- Ga₃As₂Sb [No. 119]: r2SCAN formation energy -0.35 eV per atom
- Mg₂Cd [No. 225]: PBEsol density of states within about 0.2 eV of the Fermi level 0.480 states/eV per atom, mean Fermi velocity 9.613 10⁵ m/s
- ordered Hf₀.₅Zr₀.₅SiO₄ [No. 82], in the unit cell of HfZrTi₂O₈: PBEsol mean distance to the nearest neighbour 1.785 Å, mean distance from the Si site to its 4 nearest neighbours 1.697 Å
- ordered Sn₀.₁₂₅Ge₀.₇₅Si₀.₁₂₅ [No. 156], under uniaxial strain of +3% in the [0001] direction, other dimensions fixed: PET-MAD-S 1.6 (machine-learned potential) energy relative to the unstrained cell 8.512 meV/atom, uniaxial stress, positive in tension 3.650 GPa
- ordered BaZr₀.₅Ti₀.₅O₃ [No. 225], under uniaxial strain of +1% in the [001] direction, other dimensions fixed: PBEsol calculated smallest direct gap 2.289 eV
- SiC [No. 156], biaxial ε∥ = -3%, (10-10) plane: HSE06 calculated smallest direct gap 3.782 eV; vs experimental value: unstrained SiC (3C, F-43m): smallest direct gap = 5.8 eV (X5v-X1c critical point transition, assigned with band calculation, reflectivity)
- BiSbSeTe₂ [No. 8]: PBE+D3(BJ) lattice constant a 20.14 Å, lattice constant b 4.241 Å, lattice constant c 7.334 Å, density 7.095 g/cm³, mean distance to the nearest neighbour 2.977 Å, β of the conventional cell 96.27 °
- MoWSe4 [P-3m1]: r2SCAN+D3(BJ) lattice constant a 3.301 Å, lattice constant c 26.07 Å, density 8.041 g/cm³, mean distance to the nearest neighbour 2.528 Å
- ordered CoGa₀.₅Al₀.₅ [No. 123], under uniaxial strain of +3% in the [110] direction, other dimensions fixed: PBE density of states within about 0.2 eV of the Fermi level 0.584 states/eV per atom, mean Fermi velocity 2.349 10⁵ m/s, energy relative to the unstrained cell 9.958 meV/atom, uniaxial stress, positive in tension 8.609 GPa
- BiCl₃, 2D slab, in-plane uniaxial ε = -1.6%, ⊥ shortest lattice translation: revPBE (remark: doubtful) hole mass (harmonic mean over directions) 9.220 m_e
- Mg3ZnO4 [Imm2]: PBE electron effective mass 0.31 electron masses
- HfTi₂NbN₄ [No. 25], P = 6 GPa: r2SCAN+rVV10 calculated band gap 0.00 eV
- FeI₂, 2D slab, biaxial strain ε∥ = +1%: PBE (remark: not the ground state) density of states within about 0.2 eV of the Fermi level 1.133 states/eV per atom, spin polarisation near the Fermi level -99.99 %, largest spin moment on one atom 3.463 μB, energy relative to the unstrained cell 1.588 meV/atom, mean in-plane stress, positive in tension 0.383 N/m
- Y₂Ni₁₂As₇ [No. 174]: PBEsol density of states within about 0.4 eV of the Fermi level 0.598 states/eV per atom
- ScCu₂GaO₄ [No. 164]: PBE calculated smallest direct gap 1.370 eV
- beta-Sn₃N₄, biaxial ε∥ = -3%, (0001) plane: r2SCAN volume 16.0 Å³ per atom
- YNi₂Si₂ [No. 139], P = 6 GPa: PBEsol change in volume -3.663 %
- ZrSnSi2O8 [Immm]: SevenNet-0 (machine-learned potential) shear modulus (Hill average) 117.5 GPa, Young's modulus (Hill average) 301.2 GPa
- WMoTe4, sheet: HSE06 calculated band gap 1.64 eV
- MnRhSi [Pnma]: PBE magnetic moment 1.16 μB per atom
- Bi₂TiAlO₆ [No. 87], P = 3 GPa: rSCAN (remark: doubtful) density of states within about 0.2 eV of the Fermi level 0.333 states/eV per atom
- TiVO₄ [No. 47]: CHGNet 0.3.0 (machine-learned potential) (remark: without LO-TO splitting) highest zone-center phonon 673 cm⁻¹
- LaAl₆ [No. 221]: rSCAN volume 31.4 Å³ per atom
- NiBNP [No. 187]: r2SCAN (remark: doubtful) mean Fermi velocity 2.974 10⁵ m/s